Calculated properties

## Al2AsP (P3m1, No. 156), (11-20) slab, 9.8-Å-thick slab
LDA results
surface energy σ: 0.89 J m-2

## Al3InPAs3 (Pm, No. 6), neutral P self-interstitial, 32-atom host supercell
r2SCAN results
largest atomic spin magnetic moment: 0.141 μB

## WMoS4 (Pmma, No. 51), two-dimensional crystal, 1L
PET-OMat-S+D3(BJ) (machine-learned potential) results
formation energy from the elements: -0.89 eV/atom

## Ta3PtS8, sheet
PET-OMAD-S (machine-learned potential) results
formation energy from the elements: -0.84 eV/atom

## Y3InP4 (Pm-3m, No. 221)
optB88-vdW results
mean density of states in a window of roughly ±0.4 eV centred on EF: 0.235 states/eV per atom

## CsNaF2 (R-3m), (11-20) surface, 9.5 Å film
vdW-DF-cx results
calculated min. direct gap: 4.084 eV

## InS (P63/mmc, No. 194), two-dimensional crystal, 2-layer-thick film
PBE0@PBE results
calculated min. direct gap: 2.812 eV
measured: bulk InS (β, orthorhombic): smallest direct gap 2.58 eV

## B3 AlAs, (110) slab, 14.2-Å-thick slab
PBE results
ionisation energy: 5.31 eV
measured: AlAs (F-43m): ionisation energy 6 eV

## ZrNbCN (P4/mmm, No. 123)
PBEsol results
mean density of states in a window of roughly ±0.4 eV centred on EF: 0.378 states/eV per atom

## Li2Ag4SnGe (R-3m, No. 166), neutral Li antisite on the Ge site, 32-atom host supercell
PBE results
remark: doubtful
mean density of states in a window of roughly ±0.4 eV centred on EF: 0.229 states/eV per atom

## Pt5NiGe3Si (Amm2, No. 38)
PBEsol results
unit-cell edge length a: 7.365 Å
cell length b: 3.463 Å
cell length c: 11.95 Å
crystal density: 13.96 g/cc
average nearest-neighbor distance: 2.466 Å
closest atom–atom distance: 2.409 Å

## RuSe2 (Pa-3), (001) surface, 5.9 Å film
PBEsol results
electron affinity (EA): 4.41 eV

## In5GaAs6 (Cm), (010) surface, 13.0 Å film
PET-OMat-S (machine-learned potential) results
surface energy σ: 0.45 J m-2

## InTe (I4/mcm), Se substituting for Te, under +1% of biaxial strain in the (001) plane, 1 in 16
PET-OMAD-S (machine-learned potential) results
ΔE_sub: -0.25 eV

## GaAlAsSb (P3m1)
MACE-MPA-0 (machine-learned potential) results
lowest Γ-point phonon frequency excluding acoustic modes (imaginary reported as negative): 60.47 cm^-1

## ScSn3 (P63/mmc, No. 194)
PBEsol results
unit-cell edge length a: 6.260 Å
cell length c: 5.628 Å

## Y6Sc4InGaN12 (C2/m)
r2SCAN results
formation energy from the elements: -1.66 eV/atom

## NbAs (I41md, No. 109), (110) slab, 6.1-Å-thick slab
PBEsol results
surface energy σ: 2.15 J m-2

## HfSn2GeO8 (Immm, No. 71), Sn-site In, 1 of 4 replaced
MS2 results
remark: doubtful: it includes the strain energy of another functional's geometry
ΔE_sub: 2.71 eV

## TiTaSiGe (Pmmn, No. 59), (100) slab, 5.4-Å-thick slab
PBE results
mean density of states in a window of roughly ±0.2 eV centred on EF: 0.841 states/eV per atom

## monoclinic GaAlO3 (C2/m, No. 12), (001) slab, 5.5-Å-thick slab
LDA results
electron affinity (EA): 5.20 eV

## Au (Fm-3m, No. 225), (110) slab, 17.3-Å-thick slab
PBEsol results
average nearest-neighbor distance: 2.855 Å
z_max − z_min of the slab's atomic positions: 15.78 Å
closest atom–atom distance: 2.817 Å

## Mn2Co2Al3In (Fmmm, No. 69)
PBE results
formation energy from the elements: -0.16 eV/atom

## t-HfO2, Hf-site Y, biaxial ε∥ = +0.75% on (001), doping level 1/8
r²SCAN+rVV10 results
calculated largest gap near EF: 5.199 eV
calculated energy of the lowest unoccupied state relative to the highest occupied state: 0.000 eV
measured: undoped HfO2 (phase not stated): band gap 5.5 eV (approximate)